{"compound": "Sn2Se3", "space_group": "R-3m", "system": "sheet, 1 layer", "method": "r²SCAN", "remark": "doubtful", "WF [eV]": 5.06}
{"compound": "IrSn2", "system": "(311)-cut slab, ~8 Å thick, outermost Sn replaced by Ge", "method": "HISS", "WF [eV]": 4.81}
{"compound": "tetragonal ZnAl (100)", "space_group": "P4/nmm", "system": "12.7 Å thick", "method": "HISS", "WF [eV]": 4.04}
{"compound": "CaPtAl2", "system": "(11-20)-cut slab, about 9 Å thick, orientation given in the ordered crystal's axes, with indium in place of the outermost aluminum", "method": "HISS", "WF [eV]": 3.93}
{"compound": "YScAuAg", "system": "(110)-cut slab, thickness ≈ 10 Å", "method": "GGA-PBEsol", "WF [eV]": 3.43}
{"compound": "cubic PtGaGe (110)", "space_group": "F-43m", "system": "4.2 Å thick", "method": "r2SCAN+SOC", "WF [eV]": 4.69}
{"compound": "tetragonal GdFe2B2 (100)", "space_group": "I4/mmm", "system": "5.4 Å thick", "method": "PBEsol+SOC", "WF [eV]": 4.02}
{"compound": "tetragonal Pt4Ni (110)", "space_group": "I4/m", "system": "4.3 Å thick", "method": "GGA-PBEsol", "WF [eV]": 5.72}
{"compound": "hexagonal LaRhGa (10-10)", "space_group": "P-62m", "system": "6.1 Å thick", "method": "MS-PBEl", "WF [eV]": 2.50}
{"compound": "orthorhombic LuAu3 (100)", "space_group": "Pmmn", "system": "7.4 Å thick", "method": "r²SCAN", "WF [eV]": 4.18}
{"compound": "orthorhombic Sr2LaF8 (001)", "space_group": "Immm", "system": "6.1 Å thick", "method": "HSE", "WF [eV]": 7.33}
{"compound": "tetragonal Fe5Co3Pd2 (101)", "space_group": "P4/mmm", "system": "10.8 Å thick", "method": "r²SCAN", "WF [eV]": 4.08}